Calculated properties

| compound | symmetry | system | functional | calculated band gap [eV] | lab value |
|---|---|---|---|---|---|
| zirconium titanium vanadium sulfide (Zr$_2$TiVS$_8$) | P$\bar{3}$m1, #164 | pressure: 4 GPa | r2SCAN+D3(BJ) | 0.0 | - |
| Cu$_2$SiTe$_4$Zn | Fmm2, #42 | - | PBE0 | 1.7 | Cu2SiTe4Zn (stannite, I-42m): band gap 1.47 eV (300 K, direct) |